DFT results

When the gas-phase reaction MgCp(OtBu) → MgCp + OtBu is calculated with r2SCAN-D4//PBE0-D3(BJ) (remark: not checked against measurements), the ΔH_diss(298 K) of the bond is 377.9 kJ/mol.
When an inhibitor layer of trimethoxy(phenyl)silane (bound by SiPh(OMe)3 → SiC8H11O2* + CH3O*) on pristine (100) surface of TiN (1.78 nm² cell) is calculated with r2SCAN+rVV10 (remark: this method missed its lab check on layers' densities and losses; the full layer's count is a toss-up), the stepwise reaction energy per added molecule for a coverage increase from 0.6 to 1.1 molecules/nm² is -2.18 eV and the stepwise reaction energy per added molecule for a coverage increase from 1.1 to 1.7 molecules/nm² is -1.69 eV.
When the reaction O-H* + PH3 → O-PH2* + H2 on amorphous HfO2 with 6.7 OH per nm² (1.19 nm² cell) is calculated with optB88-vdW//r2SCAN+rVV10 (remark: not checked against measurements; one patch of a glass that a learned potential made), the energy of the adsorbed products relative to the separated reactants is -0.11 eV, the reaction energy including product desorption, relative to the separated reactants is -0.01 eV and the desorption energy of the gaseous by-product is 0.10 eV.
When a surface Si atom (bonded to 2 Si and 4 Ti, and to C of the adsorbate; level with the adsorbate-free surface's top heavy atom) beside intact adsorbed pyridine on clean (001)-oriented C54 TiSi2 surface (coverage 0.64 per nm²) is calculated with r2SCAN+rVV10 (remark: the thin slab distorts; the surface is metastable, as it has a lower form), the Si-Si bond distance is 2.53 Å, the shortest Si-Ti bond distance is 2.62 Å, the longest Si–Ti bond length is 2.92 Å and the bond length between surface Si and adsorbate C is 1.97 Å.
We ran CCSD(T)//ωB97X-D3(BJ) on gaseous ReBr3 (name: rhenium tribromide) (remark: not checked against measurements) and found that its IP_vert is 8.47 eV, its adiabatic ionisation potential (AIP) is 8.03 eV, its EA (vertical) is 2.56 eV, its adiabatic electron affinity (EA_a) is 2.68 eV and its VDE of the anion is 3.08 eV.
When an O atom (neighbours Ga at 1.81 Å (which has 4 O), Ga at 1.83 Å (4 O), In at 2.19 Å (6 O); 1.63 Å from the defect) at an O vacancy (charge +2; the missing O was bonded to 1 In and 3 Ga; nearest metals In at 2.0 Å, Ga at 2.3 Å, Ga at 2.5 Å, Ga at 2.6 Å and Ga at 2.9 Å) in amorphous In-Ga-O with In:Ga = 1:1 is calculated with LAK on r2SCAN geometries (remark: such values missed their lab check; a learned potential made the glass), the ¹⁷O quadrupole coupling constant (C_Q) is 4.06 MHz and the electric-field-gradient (EFG) asymmetry η is 0.73.
We ran r2SCAN+rVV10//rev-vdW-DF2 on the reaction C2H4* + O* → CH2CH* + OH* on Ni(111) (remark: the same calculation in rev-vdW-DF2 missed its lab check) and found that its activation energy relative to the separately adsorbed reactants is 1.16 eV.
When the gas-phase reaction TeMe(NCO) → TeMe + NCO is calculated with ωB97M-V//PBE0-D3(BJ) (remark: not checked against measurements; spin-orbit coupling is treated only roughly), the ΔH_diss(298 K) of the bond is 245.4 kJ/mol, the reaction Gibbs energy, Δ_rG, at T = 298 K and p = 1 bar is 203 kJ/mol, the reaction Gibbs energy, Δ_rG, at T = 500 K and p = 1 bar is 172 kJ/mol and the reaction Gibbs energy, Δ_rG, at T = 700 K and p = 1 bar is 141 kJ/mol.
When Ni vacancy in Ni5Al3 (space group Cmmm) (site of multiplicity 4 and symmetry ..2/m, with the a axis shorter than b) is calculated with RPBE + dilute-defect thermodynamics with r2SCAN vibrations (remark: the same calculation in r2SCAN missed its lab check on diffusion in compounds), the base-10 logarithm of the equilibrium number of defects per lattice site at 400 °C in the stoichiometric compound is -8.1, the base-10 logarithm of the equilibrium number of defects per lattice site at 400 °C in off-stoichiometric material with 0.2 at.% excess aluminum is -7.7 and the base-10 logarithm of the equilibrium number of defects per lattice site at 400 °C in off-stoichiometric material with 0.2 at.% excess nickel is -8.6.
When H atom transfer from adsorbed SiHI2 to the Si-terminated (112) surface of tetragonal MoSi2, leaving SiI2* is calculated with harmonic transition-state theory on optB88-vdW//rev-vdW-DF2 (remark: the same calculation in rev-vdW-DF2 missed its lab check on barriers), the log10 of the forward rate constant in s⁻¹ at 200 °C is 6.6, the log10 of the forward rate constant in s⁻¹ at 300 °C is 7.6 and the log10 of the forward rate constant in s⁻¹ at 400 °C is 8.3.
We ran ωB97M-V/SMD//B3LYP-D4 on the oxidation of the Ge–Si bond in the SiGe cluster model Ge(GeH3)2(OH)-SiH3 by HO2⁻ in water (3 further explicit waters, etchant at 1 mol/L, multistep oxidation) (remark: this method missed its lab check; no saddle was found, so a constrained structure stands in for it) and found that its Gibbs free energy of TS2 (Ge–Si bond cleavage) relative to the separated reactants at 25 °C is 9.1 kJ/mol.
When the SiO2 model cluster Si(OH)3-OSi(OSiH3)3 at the first transition state of its silicon–oxygen bond cleavage by HF in aqueous medium (3 further explicit waters, etchant at 1 mol/L, associative path; at this point: Si-F forms and 3 H transfers) is calculated with ωB97M-V/SMD//B3LYP-D4, the Wiberg index of the scissile Si–O bond to the leaving group is 0.61, the IAO net charge q(Si) of the central atom is 1.90 e, the charge of the departing O atom in the intrinsic atomic orbital basis is -1.02 e and the Si-F WBO (bond being formed) is 0.25.